{"compound": "Zr3S5Te", "space_group": "P31m, #157", "system": "two-dimensional structure, 3-layer", "method": "HSE06+D3", "calculated smallest direct gap [eV]": 1.884}
{"compound": "InAl2NP2", "space_group": "Imm2, #44", "system": "(100) slab, film thickness 3.8 Å", "method": "SG4", "calculated smallest direct gap [eV]": 2.647}